- FePdOCl3 [Pmn2_1, no. 31]: r²SCAN+U+rVV10 formation energy -1.01 eV/atom
- LaLuAl4 [F-43m, no. 216]: DFT (r2SCAN) formation energy -0.49 eV/atom
- TiTaB3 [Cmcm, no. 63]: DFT-PBE formation energy -0.95 eV/atom
- SrZn2P2 [P-3m1, no. 164]: DFT (r2SCAN) formation energy -0.84 eV/atom